Calculated properties

According to r2SCAN+rVV10, the reaction O-H* + O-Sn(iPr)(NMe2)2* → (O)2Sn(iPr)(NMe2)* + HNMe2 (later ligand exchange; following O-H* + Sn(iPr)(NMe2)3 → O-Sn(iPr)(NMe2)2* + HNMe2; the grafted Sn is bonded to one O of the surface) on a-SiO₂ at a surface coverage of 4.1 OH/nm² (simulation cell of area 1.45 nm²) (remark: one patch of a glass that a learned potential made) has a highest occupied orbital energy E_HOMO of the unreacted slab (vacuum level at zero) of -5.07 eV, a vacuum-referenced LUMO level of the slab prior to the reaction of -1.31 eV and a change in the supercell dipole moment along the outward surface normal from the pre-reaction surface to the TS of 0.13 e Å.